Calculated properties

cubic MgRh4Se8(0 0 1) (F-43m, no. 216), film 10.4 angstroms in thickness by r²SCAN → E_vac − E_F 5.6 eV